formula & system & functional & remark & result \\
\hline
bare monoclinic-phase HfO$_{2}$ ($\bar{1}$11) substrate & surface O atom (bonded to 2 Hf, and to P of the adsorbate; 0.1 Å above the adsorbate-free surface's top heavy atom) beside reacted PCl3 (split into Cl2P (on Hf and O) and Cl (on Hf)), adsorbate coverage of 0.76 per nm² & r2SCAN ΔSCF on r2SCAN+rVV10 geometries & its lab check passed, but had no case like this; other products may be lower & O 1s BE (vs. E$_{vac}$ of the adsorbate-free surface, one-point calibration to experiment) 537.57 eV; O 1s binding energy shift relative to the substrate peak 2.08 eV; initial-state component of the O 1s binding energy shift with respect to the substrate line 1.48 eV; final-state (screening) contribution to the O 1s binding energy shift from the substrate line 0.60 eV \\
α-cristobalite SiO2(101) with 4.9 single silanols per nm² & surface O atom (bonded to Si, and to Zr of the adsorbate; 0.2 Å above the adsorbate-free surface's top heavy atom) beside the adsorbed product of the step O-Zr(MeCp)2(OMe)* + O3 → O-Zr(MeCp)(OMe)(MeCpO3)* (earlier: Zr(MeCp)2Me(OMe) binds at O-H and loses Me as CH4), coverage 0.61 per nm² & PBEsol ΔSCF on r2SCAN+rVV10 geometries & its lab check passed, but had no case like this; the product may have lower forms & O 1s BE (vs. E$_{vac}$ of the adsorbate-free surface, one-point calibration to experiment) 537.06 eV; O 1s binding energy shift relative to the substrate peak -0.89 eV \\